Simulation summary

* Mg₂CaS₃ (P-3m1, no. 164): r²SCAN formation energy -1.93 eV per atom
* Sn₃ZnAu₃(11-20) surface (R-3, no. 148), 7.9 Å thin film: r²SCAN surface energy 0.51 J/m²